First-principles data

InTe (C2/m), (110) surface, 8.3 Å film | HSEsol | IP 5.6 eV